compound; symmetry; case; functional; result
TiS(11-20) surface; P6_3/mmc, No. 194; film thickness 14.4 Å; AM05; density of states within about 0.2 eV of the Fermi level 0.771 states/eV per atom
TiPd4Al3(11-20) surface; R-3m, No. 166; film thickness 4.3 Å; DFT (r2SCAN); density of states within about 0.2 eV of the Fermi level 0.690 states/eV per atom
CrWCN; P3m1, No. 156; -; OFR2; "density of states within about 0.2 eV of the Fermi level 0.535 states/eV per atom; mean Fermi velocity 3.428 10⁵ m/s"
CoSn4(100) surface; P4/nbm, No. 125; film thickness 9.3 Å; DFT-PBEsol; density of states within about 0.2 eV of the Fermi level 0.713 states/eV per atom
HfVGa(100) surface; P4/nmm, No. 129; film thickness 9.2 Å; HISS; density of states within about 0.2 eV of the Fermi level 0.596 states/eV per atom
Au2Cu3InSn6; P-3m1; (10-10) surface, 11.2 Å film; DFT (r2SCAN); density of states within about 0.2 eV of the Fermi level 0.377 states/eV per atom
CoNi5(11-20) surface; P-6m2, No. 187; film thickness 6.1 Å; DFT (r2SCAN); "density of states within about 0.2 eV of the Fermi level 1.009 states/eV per atom; spin polarisation near the Fermi level -75.99 %; largest spin moment on one atom 2.170 μB"
MnFeHfSi2; I-4m2, No. 119; -; DFT-PBEsol; "density of states within about 0.2 eV of the Fermi level 0.601 states/eV per atom; spin polarisation near the Fermi level -33.94 %; shear modulus (Hill average) 85.63 GPa; Young's modulus (Hill average) 223.4 GPa; elastic constant C11 280.9 GPa; elastic constant C12 155.4 GPa"